Within r2SCAN+U, Fe$_3$NdBa$_2$O$_9$ (P$\bar{3}$c1, #165) is found to have a formation energy of -2.37 eV per atom.
GeNb$_2$Mo$_2$S$_8$ (Cmce, #64) was studied in r²SCAN, where its average volume per atom equals 19.5 Å³ per atom.